Calculated properties

* gaseous Pb(OH)4, name: tetrahydroxolead: G0W0@ωB97X-D3(BJ)//ωB97X-D3(BJ) EB of occupied level 1 (numbered from the HOMO, degenerate levels grouped) 11.7 eV
* non-crystalline Ta3N5, reaction Ta-N + HBr → Ta-Br + H-N of one molecule with one Ta-N bond, attack at the Ta of one TaN6 unit, on a typical 2.12 Å bond whose leaving N is shared by 4 Ta at 88°, 99° and 171° to it: transition-state theory on r²SCAN+rVV10 (remark: not checked against measurements; a learned potential made the glass; other bonds change too; leaves out any barrier to the bond's final parting; no tunnelling or back reaction) log₁₀ A (pre-exponential factor A in s⁻¹, with zero-point correction, 25 °C) 13.8, log₁₀ A (pre-exponential factor A in s⁻¹, with zero-point correction, 400 °C) 13.4, log₁₀ A (pre-exponential factor A in s⁻¹, with zero-point correction, 900 °C) 13.4
* (0001)-oriented α-Al2O3 with its surface hydroxylated to 15.3 bridging OH per nm², In atom (bonded to 3 N, and to O of the surface) of intact adsorbed In(NMe2)3, surface coverage 0.73 nm⁻²: PBEsol ΔSCF on r²SCAN+rVV10 geometries (remark: its lab check passed, but had no case like this; its calibration, in a metal, may not carry over) In 3d5/2 binding energy (referenced to the vacuum level of the adsorbate-free surface, calibrated to one measured line) 449.02 eV
* amorphous phase of In-Ga-Zn-O with 2:1:1 cation stoichiometry, In atom (bonded to 5 O; 3.11 Å from the defect) at an O vacancy with one H 2.6 Å away (charge -1; as H on metal; the missing O was bonded to 3 In; the metals nearest to the vacant site are In at 1.7 Å, In at 1.8 Å, In at 2.3 Å, In at 3.1 Å and Ga at 3.4 Å): r2SCAN (remark: not checked against measurements; a learned potential made the glass; it may ionize in a larger cell; metals trap two of the electrons, and in HSE06 such forms are almost never as stable as charge +1; without the cell's charged background, about 0.2 eV higher per unit of positive charge; with the core hole its sign may differ) initial-state In 1s core-level binding energy shift relative to the In average in the defect-free film -0.31 eV, initial-state ΔBE(In 1s) vs. the same atom without the defect 0.12 eV
* H elimination from adsorbed SiH3CH3 to adsorbed SiH2CH3 on Si-terminated PtSi(011) (lattice axes b < a < c) carrying 15.8 preadsorbed Si/nm², slab cell with a surface area of 1.58 nm²: rev-vdW-DF2 (remark: the surface itself rearranges; the search may have missed a lower arrangement of the layer) TS Si···H distance (bond cleavage) 1.88 Å, ν_imag of the transition state (magnitude, slab frozen) 208 cm-1, q_Bader(ads) at the TS -0.21 e, E_ZPE(TS) − E_ZPE(IS) -0.06 eV
* amorphous InGaZnO4 (cooled at 270 K/ps), Zn atom (bonded to 4 O; 2.54 Å from the defect) at interstitial H (charge +1; as a hydroxyl; nearest metals Ga at 2.4 Å, Zn at 2.5 Å, Ga at 3.2 Å, Ga at 3.3 Å and In at 3.4 Å): r2SCAN (remark: such values missed their lab check; a learned potential made the glass) nuclear quadrupole coupling constant C_Q of ⁶⁷Zn -23.0 MHz, electric-field-gradient (EFG) asymmetry η 0.46
* SiH3 adsorbed on Si-terminated tetragonal MoSi2(112) precovered with 9.7 CO per nm², slab cell with a surface area of 1.24 nm²: rev-vdW-DF2 (remark: the surface itself rearranges; the layer rearranges into a lower form than its reference; an adsorbed state may be short-lived; the layer has a lower arrangement that the search missed; may include a further rebuilding of the surface) adsorbate net charge from Bader charge analysis 0.33 e, Δφ on adsorption -0.20 eV, highest harmonic wavenumber of the adsorbate 2223 cm-1
* amorphous In-Ga-Zn oxide (In:Ga:Zn = 3:2:1), Ga atom (bonded to 4 O; 3.30 Å from the defect) at interstitial H (charge -1; as H on metal; nearest metals Ga at 1.7 Å, In at 2.1 Å, In at 2.1 Å, In at 2.9 Å and Ga at 3.2 Å): LAK on r²SCAN geometries (remark: such values missed their lab check; a learned potential made the glass; usually not the lowest form at this charge) C_Q(⁷¹Ga) 18.0 MHz